At the r2SCAN level, ThAu2Si2 (I4/mmm) shows a volume of 19 Å³/atom.
According to r2SCAN+rVV10, MgCdSe2 (Cmmm) has a net magnetic moment of 0.0 μB/atom.
At the r2SCAN level, NaPt6Zn4In (I4/mmm) shows a volume of 15 Å³/atom.
According to r2SCAN, GdMo2SiC (Cmcm) has a net magnetic moment of 0.0 μB/atom.
According to PBE, EuNi5P3 (Cmcm) has a net magnetic moment of 0.0 μB/atom.
At the r2SCAN level, MgNiSi (Imma) (spin polarization neglected) shows a formation energy of -0.4 eV/atom.
At the r2SCAN+rVV10 fit to orders level, K2NiOsO6 (Fm-3m) (transition: Néel) shows a Curie-Weiss temperature by the fit to orders of -241 K, a magnon bandwidth by the fit to orders of 52 meV and a magnon speed by the fit to orders of 35.7 km/s.
At the r2SCAN+U level, NiCrF5 (C2/c) shows a density of 3.99 g/cm³ and an energy above competing phases of 84 meV/atom.
According to r2SCAN, In2TeO6 (P321) has an electronic permittivity by r2SCAN of 4.00.
According to PBE, OsBeB3 (R3m) has a volume of 9 Å³/atom.
Measurements on Cs2TiCl6 (Fm-3m) find a density of 3.28 g/cm³ (298 K). According to PBE, Cs2TiCl6 (Fm-3m) has a density of 2.94 g/cm³, an energy above competing phases of -87 meV/atom and a cohesive energy of 3.60 eV/atom.
At the PBE level, MnP-type RuP shows a formation energy of -0.6 eV/atom.
According to r2SCAN+U, NiMnF6 (P-31c) has a density of 4.28 g/cm³ and an energy above competing phases of 8 meV/atom.
At the HSE06 level, Rb2ScF5 (P4/mmm) shows a calculated least direct gap of 8.47 eV.
According to r2SCAN+rVV10, LiHo(CN2)2 (C2/m) has a formation energy of -0.9 eV/atom.
According to r2SCAN, Y2Sc5Cl10 (C2/m) has a density of 2.81 g/cm³, an energy above competing phases of 30 meV/atom, a cohesive energy of 4.43 eV/atom and a states at Fermi level of 0.27 per eV per atom.